Calculated properties

With DFT-HSE06, we obtain for a C atom (bonded to 4 Si at 1.82 to 2.01 Å; 1.8 Å from the defect's centre; 1.2 Å into the 4H-SiC from the interface at the Si face (0001) of 4H-SiC) at a Si dangling bond (backed by three C) (charge +1; 1.1 Å into the 4H-SiC from the interface at the Si face (0001) of 4H-SiC) in a stack of nitrided SiO2/4H-SiC (polar faces) (remark: one small model of the interface) a ground-state intrinsic atomic orbital (IAO) charge on the carbon atom of -1.05 e.